Calculations on the aqueous oxidation of the Si-H bond of Si(BH3⁻)(SiH3)(OH)-H (a cluster model of silicon with boron) by H2O2 (one-step oxidation, [etchant] = 1 M, 3 extra explicit H2O) with ωB97M-V/C-PCM//B3LYP-D4 (remark: this method missed its lab check) yield a Gibbs energy of the reactant complex relative to the separated reactants (25 °C) of 21.5 kJ/mol and a Gibbs energy of the product complex relative to the separated reactants (25 °C) of -422.6 kJ/mol.

Calculations on Al(Me-amd)I2* → AlI2* + Me-amd* on Al/Ni-terminated NiAl(110) (Me-amd: N,N'-dimethylacetamidinate) with rev-vdW-DF2 yield a Al-N distance in the transition state (breaking bond) of 2.70 Å, a magnitude of the transition state's imaginary frequency (rigid slab) of 90 cm-1, a net Bader charge on the adsorbate in the transition state of -0.47 e and a zero-point correction to the forward barrier of -0.03 eV.

With ωB97M(2)//PBE0-D3(BJ), we obtain for the gas-phase reaction Al(triaz)3 → Al(triaz)2 + triaz (triaz: 1,3-diisopropyltriazenido) (remark: not checked against measurements) a bond dissociation enthalpy at 298 K of 458.0 kJ/mol.

Calculations on the gas-phase dissociative electron attachment e⁻ + MeNH2 → NHMe + H⁻ (parent molecule: methylamine) with CCSD(T)//ωB97X-D3(BJ) (remark: not checked against measurements) yield a thermochemical threshold energy at 0 K of 3.49 eV.

With detailed balance with unit sticking on RPBE//rev-vdW-DF2, we obtain for the MoCl3 adsorbate on the mixed molybdenum/nitrogen termination of beta-Mo2N(001) (remark: the same calculation in rev-vdW-DF2 missed its lab check on binding energies; some starts fell apart, so it may be short-lived) a log10 of the desorption rate constant in s⁻¹ (200 °C) of -16.8, a log10 of the desorption rate constant in s⁻¹ (300 °C) of -10.7 and a log10 of the desorption rate constant in s⁻¹ (400 °C) of -6.4.

With r2SCAN+rVV10, we obtain for the reaction Ru(acac)2(CO)2 → Ru(acac)2(CO)* + CO (Ru(acac)2(CO)2 = bis(acetylacetonato)dicarbonylruthenium) at a full inhibitor layer of acetic acid (bound by AcOH + OH* → C2H3O2* + H2O; 3.4 per nm²) on amorphous SiO2 surface with an OH density of 4.1 nm⁻² (1.45 nm² supercell) (remark: not checked against measurements; one patch of a glass that a learned potential made; the slab has a lower form) a reaction energy (from the separated reactants to the adsorbed products) of 1.03 eV.

With PBEsol ΔSCF on r2SCAN+rVV10 geometries, we obtain for a C atom (in C6H18N3Sn; bonded to 3 H and N; one of 6 alike) of reacted Sn(NMe2)4 (split into C6H18N3Sn (on Si) and C2H6N (on Si)) on H/Si(100)-(2×1) (1 ML, one H per dimer atom) (at a coverage of 0.85/nm²) (remark: not checked against measurements; other products may be lower) a core-level C 1s binding-energy shift (relative to C bonded to 3 H and N in gaseous Sn(NMe2)4) of -0.90 eV.

With r2SCAN, we obtain for Cu_i in amorphous Ta3N5 (charge +2 e, most stable site in each amorphous cell, cell-averaged) (remark: this method missed its lab check; a learned potential made the glass) a distance from Cu to its nearest atom of 2.00 Å.

With optB88-vdW//rev-vdW-DF2, we obtain for H atom transfer from adsorbed CH2NH to the Si-terminated TaSi2(10-12) surface, leaving CHNH* (remark: the same calculation in rev-vdW-DF2 missed its lab check) an energy of the transition state relative to the gas-phase reactant of -1.10 eV.

Calculations on MoF6 on a (2×1)-O overlayer at threefold hollows on Mo(110), θ_O = 1/2 ML (coverage 0.89 per nm², reacted: split into MoF4 (on Mo and O) and 2 × F (on Mo), 2 Mo-F bonds opened) with r2SCAN+rVV10 (remark: not checked against measurements; other products may be lower) yield a reactive adsorption energy from the gas (negative if exothermic) of -3.07 eV.

Calculations on a Ru atom (bonded to 6 C, and to 3 Ir of the surface) of intact adsorbed RuCp2 on clean (111) surface of iridium (at a coverage of 0.98/nm²) with r2SCAN ΔSCF on r2SCAN+rVV10 geometries (remark: its lab check passed, but had no case like this; partly dissociated, with a bond stretched by over 18%; its calibration, in a metal, may not carry over; at best metastable, as a reacted form is lower; less sure for a transition metal in a compound) yield a core-level Ru 3d5/2 binding energy (from the Fermi level, calibrated to one measured line) of 279.78 eV.

With PBEsol + Boltzmann transport with a constant mean free path, we obtain for SrHgSn [P63mc] (r2SCAN structure) (remark: not checked against measurements) a transverse orbital magnetoresistance Δρ/ρ (averaged over three axes, with field times mean free path at 100 T nm) of 5.9 %, a transverse orbital magnetoresistance Δρ/ρ (averaged over three axes, with field times mean free path at 1000 T nm) of 170 %, a longitudinal orbital magnetoresistance Δρ/ρ (averaged over three axes, with field times mean free path at 100 T nm) of 2.1 % and a longitudinal orbital magnetoresistance Δρ/ρ (averaged over three axes, with field times mean free path at 1000 T nm) of 24 %.

With ωB97M-V//ωB97X-D3(BJ), we obtain for the gas-phase dissociative ionization e⁻ + Ru(O)H2 → RuH2 + O⁺ + 2 e⁻ (remark: not checked against measurements) a thermochemical threshold energy at 0 K of 18.62 eV.

With harmonic transition-state theory on rev-vdW-DF2, we obtain for the reaction SiHOC(CH3)(CHC(CH3)(O))* → SiOC(CH3)(CHC(CH3)(O))* + H* on Si-terminated NiSi2(111) (remark: this method missed its lab check on barriers) a log10 of the forward rate constant in s⁻¹ (200 °C) of 6.8, a log10 of the forward rate constant in s⁻¹ (300 °C) of 8.0, a log10 of the forward rate constant in s⁻¹ (400 °C) of 8.9 and a log10 of the backward rate constant in s⁻¹ (300 °C, per site at unit coverages) of 9.2.

With r2SCAN, we obtain for a Zn atom (bonded to 4 O; 3.39 Å from the defect) at an O vacancy (charge +2; the missing O was bonded to 2 In and 1 Zn; nearest metals In at 2.3 Å, Zn at 2.3 Å, In at 2.7 Å, Zn at 2.8 Å and Zn at 2.9 Å) in amorphous In-Zn oxide (In:Zn = 1:3) (remark: not checked against measurements; a learned potential made the glass; without the cell's charged background, about 0.2 eV higher per unit of positive charge; with the core hole its sign may differ) an initial-state Zn 1s binding-energy shift (relative to its element's mean in the defect-free film) of 0.29 eV and an initial-state Zn 1s binding-energy shift (relative to the same atom without the defect) of 0.10 eV.

With r2SCAN with HSE06 band edges, we obtain for As at an interstitial site in cubic magnesium monoxide [Fm-3m] (remark: a lower state may be missing) a zero phonon line (electron capture at charge +2) of 3.34 eV, a relaxation energy (electron capture at charge +2) of 1.89 eV, a mean phonon energy (electron capture at charge +2) of 73 meV, a lower bound on the Huang Rhys factor (electron capture at charge +2) of 25.8, a classical barrier to nonradiative capture (electron capture at charge +2) of 0.28 eV and an emission width at 300 K (electron capture at charge +2) of 0.93 eV.